DFT results

At the DFT-PBE level, Ta1 Te8 V1 (P422) (+1.2% biaxial strain in the (110) plane) shows an ε$_⊥$ (normal to the (110) plane) of -0.522 %.
At the DFT-PBEsol level, L10 PtMn (-1% biaxial strain in the (110) plane) (remark: not the ground state) shows an ε$_⊥$ (normal to the (110) plane) of 1.093 %.
At the DFT (LDA) level, NaTaSO2 (P4/mmm) (-2% biaxial strain in the (110) plane) shows an ε$_⊥$ (normal to the (110) plane) of 1.374 %.
At the DFT-r2SCAN level, Ir1 O4 Ru1 (P-42$_1$m) (+3% biaxial strain in the (110) plane) shows an ε$_⊥$ (normal to the (110) plane) of -1.411 %.
According to DFT-r2SCAN, Hf1 N3 Nb2 (I4/mmm) (+0.5% biaxial strain in the (110) plane) has an ε$_⊥$ (normal to the (110) plane) of -0.198 %.
According to DFT-PBEsol, Ba1 Br1 N1 Na2 (P4/mmm) (+2% biaxial strain in the (110) plane) has an ε$_⊥$ (normal to the (110) plane) of -0.778 %.
According to DFT-PBEsol, tetragonal Mo$_5$Si$_3$ (+1.5% biaxial strain in the (110) plane) has an ε$_⊥$ (normal to the (110) plane) of -1.022 %.
According to DFT (LDA), K1 Mg1 Sb1 (P4/nmm) (-4.5% biaxial strain in the (110) plane) has an ε$_⊥$ (normal to the (110) plane) of 2.859 %.
At the DFT-PBEsol level, ordered Cd$_{0.6}$Hg$_{0.4}$Se (I-4m2) (-1.2% biaxial strain in the (110) plane) shows an ε$_⊥$ (normal to the (110) plane) of 1.750 %.
According to DFT-PBEsol, Ca1 Cu2 O4 Sr1 (P4/mmm) (-3% biaxial strain in the (110) plane) has an ε$_⊥$ (normal to the (110) plane) of 1.490 %.
At the DFT-PBEsol level, Hf1 Nb1 O6 Pb2 (P4/mmm) (+2.4% biaxial strain in the (110) plane) shows an ε$_⊥$ (normal to the (110) plane) of -2.370 %.
At the DFT-PBE level, Al5 Cu1 W2 (P4/mmm) (+1.6% biaxial strain in the (110) plane) (remark: doubtful) shows an ε$_⊥$ (normal to the (110) plane) of -0.491 %.
At the DFT-PBE level, K1 La1 O6 Sn2 (P4/mmm) (+1% biaxial strain in the (110) plane) shows an ε$_⊥$ (normal to the (110) plane) of -0.688 %.
At the DFT-PBEsol level, rutile VO$_2$ (P4$_2$/mnm) (+1.5% biaxial strain in the (110) plane) shows an ε$_⊥$ (normal to the (110) plane) of -0.548 %.
According to DFT-PBE, SrCaCo2O4 (I4/mmm) (+1.5% biaxial strain in the (110) plane) has an ε$_⊥$ (normal to the (110) plane) of -1.065 %.
According to DFT-PBEsol, K2TaNbO6 (P4/mmm) (+1% biaxial strain in the (110) plane) has an ε$_⊥$ (normal to the (110) plane) of -0.659 %.
At the DFT-PBE level, Y2ScInN4 (I4/mmm) (-2% biaxial strain in the (110) plane) shows an ε$_⊥$ (normal to the (110) plane) of 1.165 %.
At the DFT-PBEsol level, cristobalite-type BAsO$_4$ (I-4) (+1.5% biaxial strain in the (110) plane) shows an ε$_⊥$ (normal to the (110) plane) of -1.008 %.
At the DFT-PBE level, tetragonal La2CoO4 (I4/mmm) (+2% biaxial strain in the (110) plane) shows an ε$_⊥$ (normal to the (110) plane) of -1.988 %.
According to DFT-r2SCAN, Hf2 O8 Si1 Sn1 (I-4m2) (-1.5% biaxial strain in the (110) plane) has an ε$_⊥$ (normal to the (110) plane) of 1.837 %.
At the DFT-PBEsol level, Fe6 Ni1 Pt1 (P4/mmm) (-0.75% biaxial strain in the (110) plane) shows an ε$_⊥$ (normal to the (110) plane) of 1.024 %.
According to DFT (LDA), ordered Hf$_{0.5}$Ti$_{0.5}$O$_2$ (I-4m2) (+1% biaxial strain in the (110) plane) has an ε$_⊥$ (normal to the (110) plane) of -1.209 %.
At the DFT-PBEsol level, Ti4Co5Ni (P4/mmm) (-1% biaxial strain in the (110) plane) shows an ε$_⊥$ (normal to the (110) plane) of 0.824 %.
According to DFT-PBE, Co1 Mn1 O6 Sr2 (P4/mmm) (-1% biaxial strain in the (110) plane) has an ε$_⊥$ (normal to the (110) plane) of 0.641 %.